Computed values

| Crystal | System | Theory | Remark | K_VRH [GPa] | Hill-averaged shear modulus [GPa] |
|---|---|---|---|---|---|
| polar orthorhombic (Pca21) Hf0.5Zr0.5O2 with Gd on 18.8% of the cation sites and compensating vacancies on 4.69% of the O sites | stress-free, one quasi-random Hf13Zr13Gd6O61 cell | r²SCAN | not checked against measurements; the polar phase is strongly distorted; a more distorted form of the stress-free polar phase is lower | 195 | 81 |
| polar Pca2₁ Hf0.5Zr0.5O2 with cation-site fractions of 6.25% Ca and 6.25% W | fully relaxed Hf14Zr14Ca2W2O64 supercell, one special quasi-random structure | PBEsol | not checked against measurements | 196 | 99 |